- V_O–Cl complex near the Al2O3/cation-terminated In0.5Ga0.5As(001) interface, 0.1 Å into In0.5Ga0.5As from interface 1 (cation-terminated top (001) face of In0.5Ga0.5As, in contact with Al2O3): HISS (remark: one site in one model; includes a wider rearrangement of the stack; its depth differs with its charge; not checked against measurements) E_bind of Cl (isolated-atom reference, positive = stable against loss of the atom), same charge 0 with and without the atom 1.58 eV, E_bind of Cl (isolated-atom reference, positive = stable against loss of the atom), same charge -1 with and without the atom 4.58 eV
- near-interfacial V_N (Cl added) in Si2N2O/Si(001), located in Si, interface 1 at a distance of 0.2 Å: HISS (remark: one site in one model; not checked against measurements) E_bind of Cl (isolated-atom reference, positive = stable against loss of the atom), same charge 0 with and without the atom 1.89 eV, Eb vs. free Cl atom (EF = EC of Si, positive if bound) 1.56 eV
- an O vacancy with added Cl near the interface of SiO2 on Si(001) (model 2), 0.8 Å into the Si from interface 1: HISS (remark: one site in one model; not checked against measurements) binding energy relative to an isolated Cl atom with the Fermi level at the Si valence band maximum (positive = bound) 2.56 eV, binding energy Eb with respect to a free Cl atom (EF at Si mid-gap, Eb > 0 if bound) 1.85 eV